Calculated properties

Hf2MoIn (Fm-3m, no. 225) was studied in DFT (r2SCAN), where its net magnetic moment μ equals 0.00 Bohr magnetons per atom.
Rb5GdMo4O16 (P2/m, no. 10) was studied in r2SCAN+U, where its calculated E_gap equals 4.25 eV.
Within DFT (r2SCAN), an interstitial N atom in V2SiO7 (Pa-3, no. 205) (remark: with one O atom pushed out of its site, with the framework broken) is found to have a N binding energy (one added atom) of -3.09 eV.
Within DFT (r2SCAN), the Mg2MnIr5B2(1 0 0) surface (P4/mbm, no. 127) is found to have an Ead of H using r²SCAN of -1.09 eV, a DFT-r2SCAN CO adsorption energy of -2.846 eV and an atomic hydrogen adsorption energy minus CO adsorption energy from the r²SCAN meta-GGA of 1.76 eV.